Calculated properties

Within DFT (r2SCAN), a substitutional Mg impurity at the Ga site in alpha-GaN (charge -1, C3v symmetry, local vibrational mode: the 2nd highest of 2, in a phonon gap) is found to have a proportion of the vibrational mode's kinetic energy localised on the magnesium of the defect of 0.37, a largest single-atom fractional contribution to the kinetic energy of the mode among 4 nearby gallium atoms of 0.10, a squared amplitude of the normalised mass-weighted eigenvector on a nearby Ga atom (2nd largest value among 4 such atoms) of 0.10, a fraction of the mode's kinetic energy on a nearby Ga atom (3rd largest contribution among 4 such atoms) of 0.09, a normalized kinetic energy distribution (KED) weight of the Ga atom contributing 4th most to the mode out of 4 nearby of 0.04 and a fractional contribution to the kinetic energy of the mode from one nitrogen atom located 2.04 Å from the defect magnesium of 0.03.

Within DFT (r2SCAN), a substitutional Be impurity at the Si site in 4H-SiC (P6<sub>3</sub>mc) (4H polytype, charge -1, Cs symmetry, local vibrational mode: the 2nd highest of 3, mainly a stretch of C-Be, in a phonon gap) is found to have a kinetic energy fraction of the mode localized on the larger contributor of the 2 C neighbors at 1.83 Å from the defect Be of 0.36, a lesser of the fractional contributions to the mode kinetic energy from the 2 C neighbours 1.83 Å away from the Be of the defect of 0.22 and a proportion of the vibrational mode's kinetic energy localised on the beryllium of the defect of 0.14.